Calculated properties

crystal	system	theory	result
gaseous SeOF4	name: tetrafluorooxoselenium	ωB97M-V//ωB97X-D3(BJ)	F 2p character of the excess-electron orbital in the relaxed anion 55 %; Se 4s character of the excess-electron orbital in the relaxed anion 22 %; Se 4p character of the excess-electron orbital in the relaxed anion 15 %; O 2p character of the excess-electron orbital in the relaxed anion 4 %; rms radius of the anion orbital holding the extra electron after geometry relaxation 1.7 Å
gaseous PbF3	name: lead trifluoride	ωB97M-V//ωB97X-D3(BJ)	F 2p character of the excess-electron orbital in the relaxed anion 52 %; Pb 6s character of the excess-electron orbital in the relaxed anion 32 %; Pb 6p character of the excess-electron orbital in the relaxed anion 13 %; rms radius of the anion orbital holding the extra electron after geometry relaxation 2.0 Å